Calculated properties

beta-Si$_3$N$_4$, pair made of a carbon substitutional on nitrogen and the nitrogen vacancy, charge +1, spin 1/2, on the N site with 3 Si at a mean 1.74 Å and the N site with 3 Si at a mean 1.74 Å, about C1 symmetry, nucleus: N with 3 Si at 1.73 to 1.74 Å, 2.89 Å from the atom with the most spin by r²SCAN on HSE06 geometries (remark: this charge is never the stable one; in a test radical the isotropic part was over 25% off the all-electron value) => isotropic ¹⁴N hyperfine coupling a 4.75 MHz, axial ¹⁴N hyperfine coupling b (A∥ = a + 2b) 1.31 MHz